{"compound": "trigonal LiBiSeI2", "space_group": "P3c1", "method": "hybrid DFT (HSE06)", "calculated direct band gap [eV]": 1.69}
{"compound": "TaFeRuAl", "space_group": "P4/nmm", "method": "hybrid DFT (HSE06)", "calculated direct band gap [eV]": 1.02, "calculated band gap with SOC [eV]": 0.98}